DFT results

CH3NH2(ads) on TiSi2(021) (C49 structure, Si termination, a < c < b); detailed balance with unit sticking on rev-vdW-DF2 (remark: this method missed its lab check on binding energies); log10 of the desorption rate constant in s⁻¹ (200 °C): 6.6; log10 of the desorption rate constant in s⁻¹ (300 °C): 8.3; log10 of the desorption rate constant in s⁻¹ (400 °C): 9.4
reaction Ir(acac)(CO)2(g) + Al(CH3)3(g) → IrAl(s) + CH3C(O)CHCCH2(g) + 2/3 CH3CCH(g) + 3 CO(g) + 11/3 H2(g), acac: acetylacetonate; CCSD(T) with measured sublimation enthalpies and rev-vdW-DF2's formation energy of the solid; reaction enthalpy at 298 K: 3.87 eV
silanol-terminated alpha-cristobalite SiO2 (101) surface, 4.9 OH nm⁻², all single silanols, etch step (*O)SiF3 + HCl(g) → *OH + SiClF3(g) (HCl breaking the last Si-O back bond; once the site has reacted with 2 HF), surface area of 1.63 nm² per cell; rev-vdW-DF2//r2SCAN+rVV10 (remark: r2SCAN+rVV10 missed its lab check on barriers); activation barrier (from the adsorbed state): 1.36 eV; transition-state energy (relative to the separated reactants): 0.90 eV; reverse barrier (from the adsorbed products): 0.79 eV
gold, vacancy-mediated Ti diffusion on the Au sublattice, path: the lowest for long-range travel; RPBE (remark: the same calculation in PBEsol missed its lab check); migration volume (positive if pressure raises the barrier): 4.2 Å³; slope of the migration barrier with tensile biaxial strain in the (111) plane (minimum over orientations): -19 meV/%; slope of the migration barrier with tensile biaxial strain in the (111) plane (maximum over orientations): -18 meV/%; slope of the migration barrier with tensile strain under uniaxial stress along [100] (minimum over orientations): -56 meV/%; slope of the migration barrier with tensile strain under uniaxial stress along [100] (maximum over orientations): 24 meV/%
surface reaction Mo(PF3)3_ads → Mo(PF3)2_ads + PF3_ads over Mo(110); harmonic transition-state theory on rev-vdW-DF2 (remark: this method missed its lab check on barriers; the saddle is mainly another motion than the bond's breaking); log10 of the forward rate constant in s⁻¹ (200 °C): 9.1; log10 of the forward rate constant in s⁻¹ (300 °C): 9.8; log10 of the forward rate constant in s⁻¹ (400 °C): 10.3; log10 of the backward rate constant in s⁻¹ (300 °C, per site at unit coverages): 1.2
amorphous phase of HfAl2O5, one H2O molecule, site of lowest insertion energy in one supercell, nearest atom of the unperturbed glass 2.26 Å from its center, tightest contact H–O 1.36 Å, thermal motion neglected; r2SCAN+rVV10 (remark: a learned potential made the glass; for the intact gas, which may also react with the glass); Bader charge of the molecule: -0.08 e; longest bond length in the molecule: 1.109 Å; largest displacement of an atom of the glass: 0.32 Å; strain energy of the glass: 0.99 eV
gaseous ethylmethylamine (HNEtMe), C atom (bonded to 3 H and C), molecule in vacuo; r2SCAN ΔSCF on r2SCAN+rVV10 geometries; core-level C 1s binding energy (from the vacuum level, calibrated to one measured line): 290.59 eV; core-level C 1s binding-energy shift (relative to C bonded to 4 H in gaseous CH4): -0.25 eV; initial-state part of the C 1s shift (relative to C bonded to 4 H in gaseous CH4): 0.23 eV; final-state (screening) part of the C 1s shift (relative to C bonded to 4 H in gaseous CH4): -0.48 eV
HfO2 film on the Ge(001) substrate, model's 44 O atoms bonded to three Hf in the amorphous HfO2 in a stack; PBEsol on HSE06 geometries (remark: atoms' shifts narrowly missed their lab check; one small model of the interface); mean initial-state O 1s binding-energy shift (relative to the mean line inside the amorphous HfO2): -0.08 eV; lowest initial-state O 1s binding-energy shift (relative to the mean line inside the amorphous HfO2): -0.67 eV; highest initial-state O 1s binding-energy shift (relative to the mean line inside the amorphous HfO2): 0.36 eV
loss of hydrogen to the surface, cyclo[CH2CH2CH2CH2CH2]* → cyclo[CH2CH2CH2CH2CH]* + H*, on Ni-terminated δ-Ni2Si(100) (axes b < a < c); harmonic transition-state theory on RPBE//rev-vdW-DF2; log10 of the forward rate constant in s⁻¹ (200 °C): 2.0; log10 of the forward rate constant in s⁻¹ (300 °C): 3.8; log10 of the forward rate constant in s⁻¹ (400 °C): 5.0; log10 of the backward rate constant in s⁻¹ (300 °C, per site at unit coverages): 8.9; log10 of the reaction probability per collision from the gas (300 °C): -13.3
tetragonal BaMg2Ge2 (space group I4/mmm, tetragonal), after r2SCAN structural relaxation; HSE06; product ρλ of resistivity and mean free path (constant mean free path, along a): 69.2 ×10⁻¹⁶ Ω m²; product ρλ of resistivity and mean free path (constant mean free path, along c): 73.9 ×10⁻¹⁶ Ω m²; product ρλ of resistivity and mean free path (constant mean free path, from the conductivity's mean over directions): 70.7 ×10⁻¹⁶ Ω m²
otherwise clean Si(001)-2×1, with its top two layers of Ge, reaction H* + H* → H2(g) (recombinative desorption) at the two atoms of one dimer (Ge-H and Ge-H), A = 2.36 nm² per surface cell; transition-state theory on HSE06-D3(BJ)//r2SCAN+rVV10 (remark: r2SCAN+rVV10 missed its lab check on barriers; a higher saddle may lie on the way; other bonds change too; the surface rearranged as it relaxed); log10 of the rate constant of crossing the barrier in s⁻¹ (400 °C): -0.7; log10 of the rate constant of crossing the barrier in s⁻¹ (600 °C): 2.6; log10 of the rate constant of crossing the barrier in s⁻¹ (800 °C): 4.7; log10 of the rate constant of crossing the barrier in s⁻¹ (1000 °C): 6.1
hexagonal ZrBeSi (space group P6_3/mmc, hexagonal), after r2SCAN structural relaxation; PBEsol + Boltzmann transport with a constant mean free path (remark: not checked against measurements); transverse orbital magnetoresistance Δρ/ρ (averaged over three axes, with field times mean free path at 100 T nm): 8.9 %; transverse orbital magnetoresistance Δρ/ρ (averaged over three axes, with field times mean free path at 1000 T nm): 180 %; longitudinal orbital magnetoresistance Δρ/ρ (averaged over three axes, with field times mean free path at 100 T nm): 5.9 %; longitudinal orbital magnetoresistance Δρ/ρ (averaged over three axes, with field times mean free path at 1000 T nm): 65 %
hydroxylated monoclinic HfO2(-111), with 2.3 terminal OH and 2.3 bridging OH per nm², reaction (O)2Hf(NEtMe)2* + H2O → (O)2Hf(NEtMe)(OH)* + HNEtMe (co-reactant's ligand exchange; following O-H* + Hf(NEtMe)4 → O-Hf(NEtMe)3* + HNEtMe and then O-H* + O-Hf(NEtMe)3* → (O)2Hf(NEtMe)2* + HNEtMe; the grafted Hf is bonded to three O of the surface), 1.31 nm² cell; rev-vdW-DF2//r2SCAN+rVV10 (remark: r2SCAN+rVV10 missed its lab check on barriers); activation barrier (from the adsorbed state): 0.70 eV; transition-state energy (relative to the separated reactants): -0.49 eV; reverse barrier (from the adsorbed products): 0.68 eV; overall barrier (largest rise from any state to a later one, desorption included): 1.18 eV
one W atom on free-standing pristine hexagonal bilayer SiO2, at the transition state for passing through; r2SCAN+rVV10 (remark: the top is a crossing of two electronic states); distance from the sheet's mid-plane: 1.87 Å; Bader charge of W: 0.23 e; Hirshfeld moment of W: 3.35 μB; net spin moment: 4 μB; shortest W-O distance: 2.47 Å; shortest W-Si distance: 3.05 Å
triclinic ordered Hf0.5Zr0.5O2 (space group P-1, triclinic), substitutional Cr impurity at the Hf site (Cr_Hf), alloy with an ordered atomic arrangement; DD-RSH-CAM (remark: a further charge may be stable; this method missed its lab check); highest stable charge: 1 e; lowest stable charge: -2 e
polar orthorhombic (Pca21) HfO2 with Gd on 6.25% of the cation sites, Si on 3.12% of the cation sites and compensating vacancies on 1.56% of the O sites, stress-free, one quasi-random Hf29Gd2SiO63 cell, uniform polarization reversal through the tetragonal structure; r2SCAN (remark: not checked against measurements); switching barrier: 53.8 meV per formula unit; energy of the reversed state relative to the start, with the dopants left in place: 37.4 meV per formula unit; spontaneous polarization (half the charge switched along c): 43.7 μC/cm²
AlO on Al-terminated RuAl(100); rev-vdW-DF2; net Bader charge on the adsorbate: -1.19 e; work function change on adsorption (one adsorbate per 1.07 nm²): 0.44 eV; highest harmonic wavenumber of the adsorbate: 569 cm-1
rhombohedral indium gallium zinc oxide (space group R3m, rhombohedral), substitutional W impurity at the In site (W_In), Δμ_i = 0 for all elements, relative to the elemental phases; HSE06 (remark: a hybrid suits this metal reservoir poorly; not checked against measurements); formation energy with Fermi level in mid gap: -2.01 eV; most stable charge with Fermi level in mid gap: 3 e; formation energy with Fermi level at valence band top (charge +3): -6.57 eV; formation energy with Fermi level at valence band top (charge +2): -4.66 eV; formation energy with Fermi level at valence band top (charge +1): -1.99 eV
the reaction W((CH3)3CN)* → W* + (CH3)3CN* on W(110); harmonic transition-state theory on rev-vdW-DF2 (remark: this method missed its lab check on barriers; a bond is so stretched that an adsorbate may be little more than its pieces; a ligand is bound by another atom than usual; the saddle has no imaginary mode on a rigid slab; the path may not begin at the reactant's pose); log10 of the forward rate constant in s⁻¹ (200 °C): 4.1; log10 of the forward rate constant in s⁻¹ (300 °C): 5.5; log10 of the forward rate constant in s⁻¹ (400 °C): 6.5
amorphous Al2O3 on amorphous InGaZn4O7, O atom (bonded to 1 H at 0.97 Å, 1 Al at 1.80 Å and 1 Zn at 2.01 Å; bonded to the added H; 0.1 Å into the amorphous InGaZn4O7 from the interface) at C on O's site with added H (charge 0; spin moment 1 μB; 1.4 Å into the amorphous InGaZn4O7 from the interface) in a stack; HSE06 (remark: one small model of the interface; includes a wider rearrangement of the stack; a lower structure may be missing); intrinsic-atomic-orbital (IAO) charge of O (ground state): -0.87 e
aluminum nitride, substitutional Mn impurity at the Al site (Mn_Al), energetically preferred configuration in each charge state; DD-r2SCAN (remark: not checked against measurements); transition level above valence band (+1/0): 1.65 eV; pressure coefficient of the transition level's height above the valence band (+1/0): 13 meV/GPa; pressure coefficient of the transition level's depth below the conduction band (+1/0): 31 meV/GPa
gas-phase reaction Te(OiPr)2 → Te(OiPr) + OiPr; a collision-limit estimate on ωB97M(2)//PBE0-D3(BJ) (remark: not checked against measurements); log10 of an upper bound on the high-pressure rate constant in s⁻¹ (200 °C): -7.5; log10 of an upper bound on the high-pressure rate constant in s⁻¹ (300 °C): -2.6; log10 of an upper bound on the high-pressure rate constant in s⁻¹ (400 °C): 0.8
clean Ru(0001) surface, reaction Ru(EtCp)2 → C14H17Ru* + H* (by C-H scission; Ru(EtCp)2 = bis(ethylcyclopentadienyl)ruthenium) at a full inhibitor layer of hexafluoroacetylacetone (enol) (bound by Hhfac → C5HO2F6* + ½ H2; 2.5 per nm²), A = 1.57 nm² per cell; optB88-vdW//r2SCAN+rVV10 (remark: not checked against measurements; the inhibitors move aside, over an unknown barrier); transition-state energy (relative to the separated reactants): 0.15 eV; activation barrier (from the adsorbed state): 1.07 eV; shift of the transition-state energy by the inhibitor (inhibited less uninhibited surface, each at its best site): 1.82 eV; reaction energy (from the separated reactants to the adsorbed products): -0.52 eV
bare Ru(0001) versus methylated amorphous SiO2 (a model of SiOCH), with 2.8 Si-CH3 and 1.4 OH per nm², initial uptake of tricarbonyl(trimethylenemethane)ruthenium after the inhibitor benzotriazole (100 Pa; a full layer wherever it stays), precursor at 10 Pa; transition-state theory on r2SCAN+rVV10 (no better than guessing on published processes) (remark: this method missed its lab check on sticking probabilities; first steps on ideal surfaces, not a film's selectivity; one patch of a glass that a learned potential made; the slab may have a lower form; this approach missed its lab check on selectivity; uptake on Ru(0001) is rough; uptake on SiOCH may be too low); log10 of the uptake rate on Ru(0001) over that on SiOCH (150 °C): 11.0
the reaction Mo(NH2)F3* + H* → Mo(NH2)F2* + HF* on Mo/N-terminated β-Mo2N(001); harmonic transition-state theory on optB88-vdW//rev-vdW-DF2 (remark: the same calculation in rev-vdW-DF2 missed its lab check on barriers); log10 of the forward rate constant in s⁻¹ (200 °C, per site at unit coverages): -8.4; log10 of the forward rate constant in s⁻¹ (300 °C, per site at unit coverages): -4.5; log10 of the forward rate constant in s⁻¹ (400 °C, per site at unit coverages): -1.8; log10 of the backward rate constant in s⁻¹ (300 °C, per site at unit coverages): 11.2
gaseous V(NMe2), name: (dimethylamido)vanadium; ωB97M-V//ωB97X-D3(BJ) (remark: the triplet is spin-contaminated, so the true gap may differ much); electronic energy of the triplet relative to the quintet: 0.37 eV
a-InZnO (In:Zn = 1:1), O atom (bonded to 4 In; 3.12 Å from the defect) at an O vacancy holding two H (charge +2; as one H on metal and a hydroxyl; the missing O was bonded to 4 In; nearest metals In at 2.0 Å, In at 2.1 Å, In at 2.4 Å, In at 2.6 Å and In at 3.5 Å); r2SCAN (remark: not checked against measurements; a learned potential made the glass; without the cell's charged background, about 0.2 eV higher per unit of positive charge; with the core hole its sign may differ); initial-state O 1s binding-energy shift (relative to its element's mean in the defect-free film): -0.06 eV; initial-state O 1s binding-energy shift (relative to the same atom without the defect): 0.05 eV
Ga2O3 (amorphous), O atom (bonded to 3 Ga at 1.85 to 1.96 Å) (the lower in coupling of 2 such), sample 2, generated by quenching, no defect introduced; HSE06 on r2SCAN geometries (remark: such values missed their lab check; a learned potential made the glass; the sign means little, as η is near 1); quadrupole coupling C_Q of ¹⁷O: 3.76 MHz
4H-SiC (space group P6₃mc) with 1.56% of the Si atoms replaced by Al (7.6×10²⁰ cm⁻³), charge-neutral periodic doping, hexagonal site bonded to 4 carbon atoms, cell fixed to the undoped r2SCAN lattice, dopant site symmetry 3m, no spin-orbit interaction; LAK on r2SCAN geometries (remark: the same calculation in HSE06 missed its lab check; another form is close in energy, and other methods may prefer it); optical effective mass (undoped host with as many holes in rigid bands): 1.09 m_e; unscreened plasma energy (undoped host with as many holes in rigid bands): 0.978 eV
cubic aluminum antimonide (space group F-43m, cubic), slip by 1/2[1-10] on (111), shuffle set, free-electron concentration of 2×10²⁰ cm⁻³; LDA on r2SCAN geometries (remark: not checked against measurements); unstable stacking fault energy (relaxed only along the normal): 797 mJ/m²
reaction Al(C2H5)2(acac)* → Al(C2H5)(acac)* + C2H5* on Al/Rh-terminated RhAl(110), acac: acetylacetonate; rev-vdW-DF2 (remark: this method puts whole depositions too far uphill); reaction energy (each species adsorbed separately): -0.39 eV
bare Cu(111), tricarbonyl(trimethylenemethane)ruthenium adsorbed on a full inhibitor layer of trichloro(propyl)silane (bound by Si(nPr)Cl3 → SiC3H7Cl2* + Cl*; 2.0 per nm²), 1.48 nm² cell; rev-vdW-DF2//r2SCAN+rVV10 (remark: not checked against measurements); molecular adsorption energy (negative if bound): -0.47 eV